Simulation summary

crystal, space group, case, functional, remark, DOS near EF (about ±0.4 eV) [states/eV per atom]
PtZn2Al, P63/mmc, "neutral aluminum vacancy, periodic cell with 32 atoms", DFT (r2SCAN), -, 0.254
MgSc3Pd12, P4/mmm, "neutral palladium vacancy (site 4 of 5), periodic cell with 32 atoms", r2SCAN+SOC, -, 0.668
CaRhBi, Pnma, -, BEEF-vdW, -, 0.623
TiCrC, P-62m, -, DFT (r2SCAN), "doubtful: the average over energy may be far from the value at the Fermi level itself, and can even change the other way", 0.344